First-principles data

reaction 13/6 NbSi2(s) + Nb(CH3O)5(g) → 5/2 SiO2(s) + 19/6 NbC(s) + 11/6 SiC(s) + 15/2 H2(g)
functional: r2SCAN+rVV10//rev-vdW-DF2
remark: this method missed its lab check, putting depositions too far uphill
electronic energy change of the reaction, ΔE: -9.37 eV
free energy change of the reaction at 200 °C, 1 bar of each gas: -13.68 eV
free energy change of the reaction at 300 °C, 1 bar of each gas: -14.24 eV
free energy change of the reaction at 400 °C, 1 bar of each gas: -14.82 eV

reaction 2 Co(iPr-dad)2(g) + SiCl4(g) → Co2Si(s) + 4 CH3CN(g) + 2 C2H4(g) + 10 C2H2(g) + 4 H2(g) + 4 HCl(g) + 4 NH3(g), iPr-dad: 1,4-diisopropyl-1,4-diazabutadiene
functional: RPBE//rev-vdW-DF2
remark: this method missed its lab check, putting depositions too far uphill
electronic energy change of the reaction, ΔE: 26.48 eV
free energy change of the reaction at 200 °C, 1 bar of each gas: 4.83 eV
free energy change of the reaction at 300 °C, 1 bar of each gas: 0.92 eV
free energy change of the reaction at 400 °C, 1 bar of each gas: -2.99 eV